Task: estimate the hybrid DFT (HSE06) result for PuUCa$_2$N$_4$ (P2/m).
Answer: calculated E$_{gap}$ 0.55 eV

Q: What does hybrid DFT (HSE06) give for AgIF6 (Fm-3m)?
A: The calculated E$_{gap}$ is 3.24 eV.

Task: estimate the DFT (r2SCAN) result for AuRhHf (P4/nmm).
Answer: calculated E$_{gap}$ 0.00 eV

Task: estimate the DFT (r2SCAN) result for BaZn2(AsO4)2 (P21/c).
Answer: calculated E$_{gap}$ 3.88 eV

Q: What does hybrid DFT (HSE06) give for C2H7Cl2MnNO2 (C2/c)?
A: The calculated E$_{gap}$ is 5.31 eV.

Q: What does hybrid DFT (HSE06) give for Bi$_2$In$_6$Ni (P$\bar{6}$2m)?
A: The calculated E$_{gap}$ is 0.00 eV.

Q: What does hybrid DFT (HSE06) give for PuHg$_2$TlBr$_8$ (P$\bar{1}$)?
A: The calculated E$_{gap}$ is 2.55 eV.

Q: What does hybrid DFT (HSE06) give for IrY$_6$S$_4$ (Cmcm)?
A: The calculated E$_{gap}$ is 0.00 eV.

Task: estimate the hybrid DFT (HSE06) result for MnNi$_2$Se$_3$ (P2$_1$/m).
Answer: calculated E$_{gap}$ 0.00 eV

Q: What does r²SCAN+rVV10 give for AgLa$_2$Se (Cmcm)?
A: The calculated E$_{gap}$ is 0.00 eV.

Task: estimate the DFT (r2SCAN) result for Fr$_3$B$_{12}$H$_{12}$At (R$\bar{3}$m).
Answer: calculated E$_{gap}$ 4.29 eV

Task: estimate the hybrid DFT (HSE06) result for MgPt4P6 (C2/c).
Answer: calculated E$_{gap}$ 0.00 eV